Computed values

When Cd substituting for Sr in scheelite-type SrMoO4 [I41/a] (1 in 4) is calculated with DD-r2SCANH, the theoretical largest eigenvalue gap in the neighborhood of the Fermi level is 6.128 eV and the theoretical energy separation between the highest filled and lowest empty states is 6.128 eV.

We ran HSE on a neutral O vacancy defect (site 4 of 5) in Sn₃GeO₅ [P2₁, monoclinic] (36 atoms per supercell, pure elements as reference) and found that its E_f is 3.2 eV.

We ran optB88-vdW on ordered Hf₀.₅Zr₂.₅Ru₂ [P4/mmm, tetragonal] (remark: doubtful: it includes the strain energy of another functional's geometry) and found that its E_form is -0.5 eV/atom.

When a neutral Mo vacancy in B2 WMo [Pm-3m] (32-atom cell, W-rich) is calculated with GGA-PBEsol, the E_f is 3.4 eV.

We ran HSE on neutral interstitial Ge in Ba₃Ge₂Si₂ [Immm, orthorhombic] (35 atoms per supercell, pure elements as reference) (remark: doubtful: it includes the strain energy of another functional's geometry) and found that its E_f is 0.8 eV.

We ran GGA-PBEsol on a neutral B interstitial in NiY₂Si₃ [P6/mmm, hexagonal] (24 atoms per supercell, pure elements as reference) and found that its E_f is 1.1 eV.

When Si substituting for In (site 1 of 8) in In4P3As [Pm] (1 in 16) is calculated with r²SCAN, the unit cell dimension a is 7.305 Å, the lattice parameter b is 4.185 Å, the lattice parameter c is 13.64 Å, the mean dopant–neighbour distance over the 4 closest atoms is 2.385 Å and the ΔV/V (per-atom volumes) is -1.314 %.

When Rh2Ir5Pt [C222] is calculated with r²SCAN, the shear sound speed (polycrystalline) is 3.181 km/s and the ΘD (elastic) is 434.5 K.

We ran r²SCAN on Zn₂RuZr₃ [P4/mmm, tetragonal] and found that its average volume per atom is 18 Å^3/atom.

When TlV₂Nb₃ [Cmmm, orthorhombic] is calculated with HISS+SOC, the theoretical E_gap is 0.0 eV.

When Cs₂PoI₆(111) [Fm3̄m, cubic] (6.8 Å thin film) is calculated with r²SCAN, the ionization potential (IP) is 6.2 eV.

When Ni₈Pd₂Co₄FeMn [Fmmm, orthorhombic] is calculated with r2SCAN-L, the net spin moment is 1.2 μB per atom.

We ran r²SCAN on a neutral Ca vacancy defect in Ag₂Ca [Imma, orthorhombic] (24-atom supercell) and found that its D(E) averaged from about 0.4 eV below to about 0.4 eV above EF is 0.350 states/eV per atom.

We ran HSE on MoZrSi(001) [Pnma, orthorhombic] (8.2 Å thin film) (remark: doubtful: it includes the strain energy of another functional's geometry) and found that its surface energy γ is 2.7 J/m^2.

We ran DFT-LDA on CuNi₂TeS₅ [Cm, monoclinic] and found that its theoretical E_gap is 0.0 eV.

When SrCa2Cu3O6 [C2/m] is calculated with PBEsol+DMFT, the max. long-lived d moment (PM state) is 0.251 μB, the instantaneous d-shell moment (maximum over sites) is 0.897 μB and the quasiparticle mass renormalization is 1.478.

When CdZnAu₄Si₂Se₈ [Pm, monoclinic] is calculated with TASK, the theoretical E_gap is 1.9 eV.

We ran PBEsol+D3(BJ) on an Ag dopant on a Ca site in MgCa₂BaSi₂O₈ [P3̄, trigonal] (substitution level 1/6) (remark: doubtful: it includes the strain energy of another functional's geometry) and found that its substitutional energy is 8.0 eV.

When MnGeS₄ [C2/m, monoclinic] is calculated with r²SCAN, the net spin moment is 0.5 μB per atom.

When tricalcium aluminate(101) [I4/mmm, tetragonal] (3.6 Å thin film) is calculated with r2SCAN+D4, the theoretical E_gap is 3.8 eV.

We ran r²SCAN on AlIn₂N₃(101̄0) [P3̄m1, trigonal] (10.9 Å thin film) and found that its ⟨dNN⟩ is 2.102 Å, its slab thickness between the outermost nuclei is 10.21 Å and its shortest interatomic distance is 1.888 Å.

We ran Stillinger-Weber (force field) on ordered Cd₀.₄Zn₀.₆S [C2, monoclinic] and found that its average volume per atom is 22 Å^3/atom.

We ran SCAN on neutral Ge on the Sn site in Sn₂HfGeO₈ [Immm, orthorhombic] (24 atoms per supercell, pure elements as reference) (remark: doubtful: it includes the strain energy of another functional's geometry) and found that its E_f is 0.6 eV.

We ran sX-LDA on a Cd dopant on a Cu site in MnCu₂GeS₄ [I4̄2m, tetragonal] (substitution level 1/8) (remark: doubtful: the moment doesn't fit the electron count, so bands are partly filled on this k-mesh) and found that its theoretical largest eigenvalue gap in the neighborhood of the Fermi level is 1.542 eV, its theoretical energy separation between the highest filled and lowest empty states is 0.000 eV, its total spin magnetic moment of the cell is 19.52 μB and its largest single-site spin moment (m_max) is 4.637 μB. As measured, undoped MnCu2GeS4 (Pmn21) has a band gap of 1.9 eV.

When CdK₂SbH(100) [P2₁/m, monoclinic] (7.1 Å thin film) is calculated with HSEsol, the ionization potential (IP) is 2.2 eV.

We ran HSE on Ti2ZrMoSe3S5 [Cm] and found that its net spin moment is 0.2 μB per atom.

When an As dopant on a Po site in Hg₂PoTe [P4/mmm, tetragonal] (substitution level 1/8) is calculated with N12, the D(E) averaged from about 0.4 eV below to about 0.4 eV above EF is 0.601 states/eV per atom.

We ran r2SCAN+SOC on Cd₃Se₂Te(010) [Imm2, orthorhombic] (6.6 Å thin film) and found that its EA is 3.9 eV.

When In₃Ti₄Hf₂ [C2/m, monoclinic] is calculated with r2SCAN+rVV10, the D(E) averaged from about 0.4 eV below to about 0.4 eV above EF is 0.873 states/eV per atom.

When Hg₄Cd₂MgTe₇ [Cm, monoclinic] is calculated with r²SCAN, the unit cell dimension a is 20.16 Å, the lattice parameter b is 4.643 Å and the lattice parameter c is 11.34 Å.

When a neutral O vacancy defect (site 4 of 4) in Sn₂TaBa₃O₉ [P2/m, monoclinic] (30 atoms per supercell, pure elements as reference) is calculated with SevenNet-0 (machine-learned potential), the E_f is 3.1 eV.

When Ge substituting for Sn in 2H-SnS2 [P-3m1] (1 in 9) is calculated with rVV10, the substitutional energy is 0.8 eV.